hybrid DFT (HSE06) gives polar orthorhombic (Pca21) Hf0.25Zr0.75O2 with uncompensated vacancies on 6.25% of the O sites (stress-free, one quasi-random Zr24Hf8O60 cell, single domain, axis 1 the long one and 3 along the polarization as counted from fluorite) (remark: not checked against measurements) an e33 of -1.84 C/m², an e31 of -1.60 C/m², an e32 of -1.63 C/m², an e15 of -0.26 C/m² and an e24 of 0.56 C/m².
rev-vdW-DF2 predicts that the reaction cyclo[CH(SiH2)CHCHCHCH]* → (Cp)* + SiH2* on Ni/Si-terminated NiSi(111) (remark: this method missed its lab check; further bonds break past the saddle) has a forward barrier E_a,fwd, referenced to the adsorbed reactant of 0.39 eV.
hybrid DFT (HSE06) gives Ru at an interstitial site (Ru_i) in bixbyite In2O3 (remark: a lower state may be missing; a further charge may be stable; a charge may not be stable; the carriers may be the host's own; this method missed its lab check) a highest stable charge state of 5 e.
hybrid DFT (HSE06) gives interstitial O inside the layer in free-standing monolayer 2H-MoS2 (remark: the same atoms are lower as another defect; such sites, shapes and spins missed their lab check) a total magnetic moment (spin only) in charge state -1 of 1 μB, a distance from O to the nearest Mo atom, charge state q = -1 of 1.94 Å and a Bader partial charge on the O atom, cell charge -1 of -1.11 e.
DFT (r2SCAN) gives GaN [P63mc] (wurtzite structure, in tension along [2-1-13], other stresses relaxed) a smallest gallium–nitrogen separation at maximum stress between atoms that were neighbours at zero strain of 1.93 Å and a maximum Ga–N bond length at peak stress (bonds as defined in the unstrained crystal) of 2.20 Å.
optB88-vdW//rev-vdW-DF2 predicts that the reaction CH3CCH* → CH2CCH* + H* on Al/Ir-terminated IrAl(110) (remark: the same calculation in rev-vdW-DF2 missed its lab check) has a forward barrier E_a,fwd, referenced to the adsorbed reactant of 1.22 eV and an energy of the activated complex relative to the reactant in the gas phase of -1.33 eV.
scalar-relativistic r2SCAN gives an isolated pair of neutral H and Zr atoms (lowest electronic state found, relative to the separate atoms) (remark: not checked against measurements; r2SCAN's free Zr atom has a configuration that isn't the lowest in CCSD(T)) an interatomic potential at 0.9 Å of 14.44 eV, an interatomic potential at 1 Å of 8.574 eV, an interatomic potential at 1.1 Å of 4.703 eV, an interatomic potential at 1.2 Å of 2.068 eV, an interatomic potential at 1.3 Å of 0.237 eV and an interatomic potential at 1.4 Å of -1.001 eV.
LAK on r2SCAN geometries predicts that an O atom (bonded to 1 In, 1 Ga and 2 Zn; 2.99 Å from the defect) at an O vacancy (charge 0; the missing O was bonded to 1 In, 2 Ga and 1 Zn; nearest metals Ga at 1.7 Å, Ga at 1.7 Å, Zn at 1.8 Å, In at 2.7 Å and Ga at 3.2 Å) in a-In–Ga–Zn–O with cation ratio In:Ga:Zn = 1:3:6 (remark: such values missed their lab check; a learned potential made the glass) has an electric quadrupole coupling constant C_Q of the O-17 nucleus of 1.34 MHz.
ωB97M-V//ωB97X-D3(BJ) gives the gas-phase ion-pair formation e⁻ + Si(NMe2)(OH) → Si(NMe2)⁺ + OH⁻ + e⁻ (remark: not checked against measurements) a thermodynamic threshold (T = 0 K) of 9.73 eV.
r2SCAN-D4//ωB97X-D3(BJ) gives the reaction Ge(SiH3)2(g) + e⁻ → Ge(SiH3)⁻(g) + SiH3(g) (remark: not checked against measurements) a thermodynamic threshold (T = 0 K) of 0.55 eV.
PBE0-D3(BJ)//ωB97X-D3(BJ) predicts that an intermediate of the gas-phase oxidative addition RhCl(PF3) + SiH2Cl2 → RhH(SiHCl2)Cl(PF3) (triplet, with both the old and the new bonds) (remark: not checked against measurements) has a relative enthalpy at 298 K (vs. separated reactants) of -59.2 kJ mol⁻¹.
HSE06 (partly with r2SCAN force constants) + T-matrix and Boltzmann transport predicts that substitutional F on the As site (F_As) in cubic BAs [F-43m, No. 216] (1×10²⁰ defects per cm³ in the +1 charge state, 1 unpaired spin each, F displaced from the lattice site, without phonon-carrier scattering) (remark: the same calculation in r2SCAN missed its lab check on dopants that give free carriers; leaves out scattering by the defect's spin or reorientation; from a small supercell, whose images affect the defect strongly) has a relative lowering of the 300 K lattice thermal conductivity of 94 % and a defect contribution to the thermal resistivity at 300 K of 10 m K/kW.
ωB97M-V//ωB97X-D3(BJ) predicts that the gas-phase dissociative electron attachment e⁻ + ZnCl(NEtMe) → Zn(NEtMe)⁻ + Cl (remark: not checked against measurements) has a thermodynamic threshold (T = 0 K) of 3.27 eV.
ωB97M-V//ωB97X-D3(BJ) predicts that the gas-phase dissociative electron attachment e⁻ + SiCl2(SMe) → SiCl(SMe)⁻ + Cl (remark: not checked against measurements) has a thermodynamic threshold (T = 0 K) of 1.91 eV.
r2SCAN molecular dynamics gives one impact of a neutral 15 eV He atom on W(100) without adsorbates (target at 0 K, bombarded at normal incidence, line of incidence 1.87 and 1.94 Å from two W atoms in the top surface plane, depth zero at the highest host atom, negative on the vacuum side) (remark: one trajectory, not a mean) a ΔE_pot at 15.4 fs of 14.26 eV, a ΔE_pot at 18.5 fs of 5.42 eV, a ΔE_pot at 24.3 fs of 1.18 eV, a ΔE_pot at 26.9 fs of 0.56 eV, a ΔE_pot at 29.4 fs of 0.37 eV and a ΔE_pot at 34.4 fs of 0.39 eV.
RPBE + defect scattering theory gives off-center substitutional O at the Nb site in AlNb3 [Pm-3n, No. 223] (remark: not checked against measurements; the lattice has imaginary phonons in one or more functionals; may not be converged with the cell's size; may depend on the cell's size) a specific residual resistivity (dilute limit) of 52.8 μΩ cm per at.%.
DD-PBE0 on HSE06 geometries gives Cl at a substitutional site (Cl_C) in cubic diamond (C) (charge +1, spin 1, about C2v symmetry, nucleus: Cl with 4 C at 1.69 to 2.03 Å, part of the defect, 2.03 Å from the atom with the most spin) (remark: the isotropic part lacks core polarization) an isotropic hyperfine parameter A_iso of chlorine-35 of 265 MHz and an anisotropic ³⁵Cl hyperfine parameter b (A∥ = a + 2b) of -9.35 MHz.
DFT (r2SCAN) gives an O atom (bonded to 4 In; to 3 In without the defect; 3.81 Å from the defect) at an O vacancy (charge +2; the missing O was bonded to 4 In; nearest metals In at 2.0 Å, In at 2.1 Å, In at 2.3 Å, In at 2.6 Å and In at 3.4 Å) in amorphous In-Zn oxide (In:Zn = 2:1) (remark: not checked against measurements; a learned potential made the glass; without the cell's charged background, about 0.2 eV higher per unit of positive charge; with the core hole its sign may differ) an initial-state contribution to the O 1s binding energy shift from the average over O atoms in the defect-free film of -0.10 eV and an initial-state oxygen 1s core-electron binding energy minus that of the same atom without the defect of 0.36 eV.
DFT-PBEsol gives Mo at the Σ11 STGB (boundary plane (113), tilt axis [1-10]) in fcc Ir (with 1.17 solute atoms per square nanometre) (remark: the same calculation in r2SCAN missed its lab check; the solute's site lies off the boundary plane) a segregation energy at the most stable site, relative to the most stable site in bulk Ir (negative = bound) of -0.05 eV.
scalar-relativistic CCSD(T) gives an isolated neutral C–Kr atom pair (lowest state found, classical two-body scattering using the repulsive portion of V(R), COM collision energy) (remark: not checked against measurements) a diffusion cross-section Q⁽¹⁾ at E = 100 eV of 2.58 Å², a diffusion cross-section Q⁽¹⁾ at E = 300 eV of 1.43 Å², a diffusion cross-section Q⁽¹⁾ at E = 1000 eV of 0.632 Å² and a diffusion cross-section Q⁽¹⁾ at E = 3000 eV of 0.267 Å².
r2SCAN+rVV10 on rescaled r2SCAN geometries gives the bound H–vacancy pair, with the vacancy on the Hf site, in HfN [Fm-3m, No. 225] (H coordination: 1 N, incl. E_f(V_Hf) vs. elemental Hf, H source: H2 gas) (remark: not checked against measurements) an energy of solution ΔE_sol (ZPE not included) of 2.69 eV and a ZPE-corrected solution energy (ZPE from r2SCAN) of 2.84 eV.
r2SCAN+rVV10 predicts that an α-In2Se3 bilayer with outward-facing fourfold-coordinated sides along the AbBcA BaCcB → AbBcA CbAaC sliding path (under +2% biaxial strain, stacking listed bottom to top, anions in uppercase) (remark: not checked against measurements) has a 2D elastic coefficient C11 for an individual layer of 66.6 N/m and a 2D elastic coefficient C12 for an individual layer of 24.5 N/m.
PBEsol on HSE06 geometries predicts that the C–Sb complex (C_Si–Sb_Si) in diamond cubic Si [Fd-3m, No. 227] (charge 0, spin 1/2, about C3v symmetry, nucleus: Si with 4 Si at 2.34 to 2.36 Å, 6.38 Å from the atom with the most spin, mean of 3 alike) has a spin density integrated over the atom's Voronoi cell of 0.016 electrons.
DFT-PBEsol predicts that a perovskite (SrTiO3)_8 cell with Ga occupying 1 and Nb occupying 1 of the Ti positions (stress-free P1 cell, most stable ordering found, pseudocubic frame with a ≤ b ≤ c) (remark: not checked against measurements; the cell is polar, so this may be a frozen ferroelectric's response; omits the quantum motion that keeps real SrTiO3 non-polar; includes local shifts around the defects) has a polarization estimated from nominal ionic charges of 7.8 μC/cm2.